Calculations on SrPd5Si3 (Cmcm) with DFT (r2SCAN) yield a width of hyperbolic range of 0.00 eV and a mean interband ε2 from 800 to 2500 nm of 37.

With DFT (r2SCAN), we obtain for orthorhombic Ta₂Nb₁₀RuAu₃ (Pmmm) a width of hyperbolic range of 0.00 eV and a mean interband ε2 from 800 to 2500 nm of 71.

With DFT (r2SCAN), we obtain for hexagonal Sc₃Au₂Ga₃ (P-62m) a width of hyperbolic range of 0.00 eV and a mean interband ε2 from 800 to 2500 nm of 49.

Calculations on orthorhombic CrPtB (Cmcm) with DFT (r2SCAN) yield a width of hyperbolic range of 0.00 eV and a mean interband ε2 from 800 to 2500 nm of 60.